First-principles data

According to DFT (PBEsol), Al₂CaNiZn (I4mm, no. 107) has a volume per atom of 17.6 Å³/atom.
At the LAK level, YSc4GaN6 (Pmmm) shows a directional harmonic mean hole mass ⟨1/mh*⟩⁻¹ of 0.390 mₑ.
At the LAK level, CsH₂RbS₂ (Pm, no. 6) shows a theoretical Eg^dir of 3.468 eV.
According to DFT (PBEsol), Bi₂MgSr₂ (Cmc2₁, no. 36) has a B0 of 29 GPa.
At the HSE06+BSE level, AlB₂N₃ (Cmc2₁, no. 36) (+3% biaxial strain in the (001) plane) shows a binding energy Eb of the lowest-energy direct exciton of 0.384 eV and an index of refraction at 589 nm (excitons included) of 2.191.
At the r2SCAN meta-GGA level, LuS₄Ta (P2/c, no. 13) shows a softest optical mode frequency at q = 0 (negative if unstable) of 66.54 cm^-1.
At the LMBJ level, BeMgSe₄Zn₂ (R3m, no. 160) (on the lattice of MgBeZn2S4) shows a theoretical bandgap energy of 3.14 eV.
At the DFT (PBEsol) level, Au2CaSnSe2Te2 (C2) (remark: doubtful) shows a static dielectric constant of 17.4.